With r²SCAN, we obtain for Y2WOs3Si4 [C222] a formation energy per atom of -0.62 eV atom⁻¹. With r²SCAN, we obtain for LiCa2YS4 [No. 65] a formation energy per atom of -2.28 eV atom⁻¹. Calculations on ordered Mg0.5Zn0.5As2 [No. 22] with r²SCAN yield a formation energy per atom of -0.29 eV atom⁻¹. With r²SCAN, we obtain for LiRh4In3Ga2 [No. 65] a formation energy per atom of -0.53 eV atom⁻¹. With r²SCAN, we obtain for UCo3Be2 [P6/mmm] a formation energy per atom of -0.14 eV atom⁻¹. Calculations on Sc3Zr4Pd4 [No. 139] with r²SCAN yield a formation energy per atom of -0.59 eV atom⁻¹. With r²SCAN, we obtain for MgTiMoO6 [P3] a formation energy per atom of -2.69 eV atom⁻¹. Measurements on Rb2O (Fm-3m) find a formation enthalpy of -82.92 kcal/mol. Calculations on Rb2O [No. 166] with HSE06+D3 yield a formation energy per atom of -0.97 eV atom⁻¹.